DFT results

| Compound | Symmetry | System | Functional | Mean transverse strain [%] |
|---|---|---|---|---|
| TiCo2NiSi5 | P3m1 | -0.8% uniaxial strain along [11-20] | r2SCAN | 0.257 |
| SrCd5Bi4 | No. 164 | ε_[11-20] = -0.5%, uniaxial | r2SCAN | 0.190 |
| Cs2LiVI6 | No. 164 | ε_[0001] = +2%, uniaxial | r2SCAN | -0.171 |
| FeCo3Al2 | No. 123 | ε_[001] = +1%, uniaxial | PBEsol | -0.334 |
| NbW2MoS8 | No. 156 | ε_[1-100] = +1.2%, uniaxial | r²SCAN+rVV10 | -0.238 |
| MnFe4Al3 | No. 123 | ε_[001] = -2%, uniaxial | PBEsol | 0.650 |
| AuVF6 | No. 148 | ε_[0001] = +1%, uniaxial | HSE06 | -0.147 |
| BaYCu2Ga2 | No. 164 | ε_[1-100] = +1.2%, uniaxial | r2SCAN | -0.364 |
| Mg4ZnHgAs4 | No. 156 | ε_[0001] = -3%, uniaxial | HSE06 | 0.658 |
| 27H-SiC | - | ε_[11-20] = +0.5%, uniaxial | HSE06 | -0.073 |
| Zn5S3Se2 | No. 160 | ε_[0001] = -2.25%, uniaxial | r2SCAN | 0.563 |
| NiO | No. 166 | ε_[1-100] = +1.5%, uniaxial | PBEsol | -0.563 |
| Co2Pt3Ni2 | No. 107 | ε_[110] = -1.2%, uniaxial | r2SCAN | 0.473 |
| MgZn4STe4 | No. 119 | ε_[110] = +1.5%, uniaxial | HSE06 | -0.539 |
| RhCo3 | No. 187 | ε_[0001] = +1%, uniaxial | PBEsol | -0.217 |
| Co3Si | P63/mmc | -1.5% uniaxial strain along [1-100] | r2SCAN | 0.395 |
| BiVCl6 | R-3 | +2% uniaxial strain along [0001] | r2SCAN | -0.687 |
| GaAl5P6 | No. 157 | ε_[11-20] = -0.5%, uniaxial | PBEsol | 0.128 |
| Rb2TiBrCl5 | I4mm | +0.75% uniaxial strain along [110] | HSE06 | -0.274 |
| YbAsO4 | No. 141 | ε_[001] = +1.5%, uniaxial | HSE06 | -0.481 |
| LuPt2Al2 | P4/nmm | -1% uniaxial strain along [110] | r2SCAN | 0.310 |
| AgAlS2 | P3m1 | +0.5% uniaxial strain along [11-20] | HSE06 | -0.125 |
| CV2 | No. 164 | ε_[0001] = +1.2%, uniaxial | r2SCAN | -0.202 |
| HfZr2S3Se3 | R3 | -1.5% uniaxial strain along [11-20] | r²SCAN+D3(BJ) | 0.293 |